First-principles data

formula, case, functional, remark, "O 1s core-level binding energy (CLBE, from the surface's pre-adsorption vacuum level, aligned to one measured peak) [eV]", ΔBE(O 1s) vs. the substrate peak [eV]
α-cristobalite SiO2(101) surface with 4.9 OCH3 groups per nm², "surface O atom (bonded to C and Si, and to Al of the adsorbate; 0.9 Å below the adsorbate-free surface's top heavy atom) beside reacted AlCl3 (split into AlCl2 (on O) and CH3Cl (with CH3 from the slab, with no bond to the surface)), coverage = 0.61/nm2", PBEsol ΔSCF on r²SCAN+rVV10 geometries, "its lab check passed, but had no case like this; other products may be lower", 538.86, 1.99
clean m-HfO2(-111), "surface O atom (bonded to 2 Hf, and to Nb of the adsorbate; 0.2 Å above the adsorbate-free surface's top heavy atom) beside reacted NbCl5 (split into Cl4Nb (on Hf and O) and Cl (on Hf)), coverage = 0.76/nm2", PBEsol ΔSCF on r²SCAN+rVV10 geometries, "its lab check passed, but had no case like this; other products may be lower", 536.23, 0.58